First-principles data

| Formula | Space group | Case | Theory | Remark | Result |
|---|---|---|---|---|---|
| CoAl$_3$ | P4/mmm | +1.6% biaxial strain in the (001) plane | WC | - | density of states within about 0.2 eV of the Fermi level 0.494 states/eV per atom; mean Fermi velocity 5.346 10⁵ m/s |
| Ba$_2$PbSnO$_6$ | P4/mmm | - | PBEsol | doubtful | density of states within about 0.2 eV of the Fermi level 0.050 states/eV per atom |